| Compound | Space group | lab value | Method | Shear modulus [GPa] | Young's modulus of elasticity [GPa] | Poisson's ratio ν | Mass per unit volume [g/cm³] | K [GPa] | Ranganathan–Ostoja-Starzewski anisotropy index |
|---|---|---|---|---|---|---|---|---|---|
| hexagonal HfN | P63/mmc, No. 194 | HfN (cubic, Fm-3m): shear modulus = 202 GPa, Poisson's ratio = 0.25, density = 13.8 g/cm³ (298 K); HfN (fcc, Fm-3m): Young's modulus = 530 GPa; HfN (rock salt, Fm-3m): bulk modulus = 306 GPa (from single-crystal elastic constants) | DFT-r2SCAN | 171 | 426 | 0.24 | 13.8 | 278 | 0.30 |
| triclinic C11H19ClNNbOSi | P-1, No. 2 | - | r2SCAN+rVV10 | 6.4 | 16.1 | 0.25 | 1.61 | 10.1 | 0.79 |